Simulation summary

K2BrI (P4/mmm), (110) surface, 8.9 Å film / GGA-PBE / IP 5.20 eV
HfMoO5 (Cm), (010) surface, 5.7 Å film / HSE06@PBE / IP 8.04 eV